Simulation summary

rhombohedral S (under 0.5 GPa) was studied in HLE17 (remark: doubtful), where its mh* (harmonic average over directions) equals 3.502 m_e.
Within DFT-r2SCAN, Cs4Au2PSb in Amm2 is found to have a mh* (harmonic average over directions) of 1.021 m_e, a G_Hill of 5.06 GPa, a Young's modulus (Voigt–Reuss–Hill average) of 13.78 GPa, an isotropic Poisson ratio (VRH) of 0.363 and a vL (polycrystal) of 2.023 km/s.